formula  system  functional  average length of the bonds undergoing the stretching vibration [Å]
(101)-oriented alpha-cristobalite SiO2 with 4.9 Q3 Si-OH surface sites per nm²  band of the symmetric Si-C stretch of CH3 bonded to Si (mixed with the symmetric Si-O stretch of O bonded to two Si; one mode per cell) at the reacting site before the step O-SiMe3* + AlMe2(OiPr) → O-AlMe(OiPr)* + SiMe4 (earlier: SiMe3(NMe2) binds at O-H and loses NMe2 as HNMe2), cell area 1.6 nm²  rev-vdW-DF2  1.871